Calculations on TiMnB₄ (titanium manganese boride) (#191) with r²SCAN yield an average volume of titanium atoms by Bader partitioning of 8.2 Å^3, an average volume of manganese atoms by Bader partitioning of 8.6 Å^3 and an average volume of boron atoms by Bader partitioning of 8.1 Å^3.

With r²SCAN, we obtain for intermetallic MnPd₂Zn (#47) a zz component of the Mn electric-field-gradient tensor in its principal axis system of -1.95 ×10²¹ V/m², a (Vxx − Vyy)/Vzz at the Mn site of 0.16, a Mn quadrupolar coupling constant CQ (absolute value) of 15.5 MHz, a maximum manganese nuclear quadrupole resonance (NQR) frequency of 4.63 MHz, a zz component of the Pd electric-field-gradient tensor in its principal axis system of 4.73 ×10²¹ V/m² and a (Vxx − Vyy)/Vzz at the Pd site of 0.02.

Calculations on Cs₂GeTe₃ (#12) with r2SCAN+rVV10 yield a heat of formation of -0.80 eV per atom.

Calculations on intermetallic Cu₆Zn₅Al (#65) with r²SCAN yield a bulk modulus K of 136 GPa.

With r2SCAN+rVV10, we obtain for ZnSb (zinc antimonide) (#14) an average QTAIM charge of Zn of 0.30 e and an average QTAIM charge of Sb of -0.30 e.

With r2SCAN+U+rVV10, we obtain for CsMnRuCl₆ (cesium manganese ruthenium chloride) (#149) an E_above_hull of 54 meV atom⁻¹ and a mass per unit volume of 3.08 g/cm^3.

Calculations on harmunite (CaFe₂O₄) with r2SCAN+U yield an electron effective mass m* of 2.60 m0.

With r²SCAN, we obtain for the Mössbauer signal from 193Ir nuclei in intermetallic Ti₅RhIr₄ (#123) a mean isomer shift δ with respect to metallic iridium of 1.33 mm/s.

Calculations on Cu₃SbTe₄ (#31) with r2SCAN+rVV10 yield a DOS at the Fermi level of 0.39 per eV per atom.

Calculations on Cu3BrCl3 (P63/m) with r2SCAN+rVV10 yield a theoretical band gap of 0.00 eV.

Calculations on Ba₂CuTeS₅ (#36) with r2SCAN+rVV10 yield an E_above_hull of 75 meV atom⁻¹, a cohesive energy per atom of 4.09 eV per atom, a mass per unit volume of 4.59 g/cm^3 and an energy of formation including the spin-orbit interaction of -1.144 eV per atom.

Calculations on intermetallic HfNbIr₆ (#123) with r²SCAN yield an average volume of hafnium atoms by Bader partitioning of 10.8 Å^3, an average volume of niobium atoms by Bader partitioning of 11.0 Å^3 and an average volume of iridium atoms by Bader partitioning of 16.4 Å^3.

With r²SCAN, we obtain for intermetallic Ba₂Mg₃Ag₂ (#12) a V/N of 30.5 A^3/atom.

Calculations on Sr2PdGaN (P21/m) with r²SCAN yield a bulk modulus K of 48 GPa.

With HSE06, we obtain for Co₃CrSe₄ (cobalt chromium selenide) (#215) a theoretical band gap of 0.79 eV.

With r2SCAN+U, we obtain for Cr(SO₄)F (#2) a shear elastic modulus of 38.6 GPa, a Young's modulus of 95.6 GPa, a lateral contraction ratio ν of 0.24, a mass per unit volume of 3.39 g/cm^3, a bulk modulus (K) of 54.0 GPa and a universal anisotropy index A^U of 3.7.

Calculations on intermetallic Ti₃Ir₂Sn₃ (#189) with r²SCAN yield a mean imaginary part of the interband dielectric function from 800 to 2500 nm of 37.

With r2SCAN+rVV10, we obtain for La6GeSe2S3 (C2/m) a distance between the nearest lanthanum and sulfur atoms of 2.92 angstrom, a distance between the nearest lanthanum and germanium atoms of 2.99 angstrom and a distance between the nearest lanthanum and selenium atoms of 3.05 angstrom.

With r²SCAN, we obtain for NiIrCu2 (C2/m) a V/N of 12.0 A^3/atom.

With r2SCAN+rVV10, we obtain for C₈H₈O₄F₂ (#2) an elastic constant C24 of -3.5 GPa, an elastic constant C25 of 5.6 GPa, an elastic constant C26 of -5.7 GPa, an elastic constant C34 of 0.8 GPa, an elastic constant C35 of 0.7 GPa and an elastic constant C36 of 0.1 GPa.

With r2SCAN+U, we obtain for PaZrMoO₆ (protactinium zirconium molybdenum oxide) (#163) a Néel temperature of 3.8 K, a magnetic transition temperature from mean-field theory (MFT) of 9.9 K, a Curie–Weiss temperature of -3.9 K, a bandwidth of the spin-wave dispersion of 2.0 meV, a spin-wave velocity along the fastest direction of 0.78 km s⁻¹ and a lowest spin-wave speed c_min of 0.26 km s⁻¹.

With r²SCAN, we obtain for La2YMgCo (P4/mmm) a ρλ along the worst axis of 14.1 ×10⁻¹⁶ Ω m².

Calculations on intermetallic Au₅Zn₅Ga₂ (#2) with r²SCAN yield a theoretical band gap including spin-orbit coupling of 0.00 eV.

Calculations on intermetallic V₁₂ZnSn₃ (#47) with r²SCAN yield a maximum integrated spin magnetization within an atomic sphere of 1.49 Bohr magnetons and an energy of the lowest competing magnetic order relative to the lowest altermagnetic order of -3.7 meV per magnetic atom.